Formula, Symmetry, Method, Result
FeTe2O5, "Pna2_1, #33", r2SCAN+U, maximum spin moment within an atomic sphere 3.48 Bohr magnetons; mean spin splitting ⟨ΔEs⟩ of the filled bands (topmost 1 eV) 0.007 eV; average spin splitting within 1 eV above the conduction band minimum 0.024 eV; E(best non-AM order) − E(best AM order) 0.8 meV per magnetic atom
Tl3CrNp3Se8, "R-3m, #166", r2SCAN+rVV10, maximum spin moment within an atomic sphere 3.49 Bohr magnetons
SrNiF5, "P2_1/c, #14", r2SCAN+U, maximum spin moment within an atomic sphere 0.91 Bohr magnetons; E(best non-AM order) − E(best AM order) -0.1 meV per magnetic atom
MnFe2GaN, "C2/m, #12", r²SCAN, maximum spin moment within an atomic sphere 2.78 Bohr magnetons